Simulation summary

reaction Ru(acac)2(CO)2* + O* → Ru(CH3C(O)CHC(CH2)O)(acac)(CO)2* + OH* on Ru(10-15), acac: acetylacetonate by rev-vdW-DF2 (remark: this method missed its lab check; a lower path, on which other bonds change too, may exist) => activation barrier from the separately adsorbed reactants 1.36 eV
the reaction Mo(EtCp)* + O* → Mo(cyclo[C(CHCH3)CHCHCHCH])* + OH* on Mo(110) by rev-vdW-DF2 (remark: this method missed its lab check; the barrier may be too low, as DFT didn't follow the whole path) => activation barrier from the separately adsorbed reactants 1.56 eV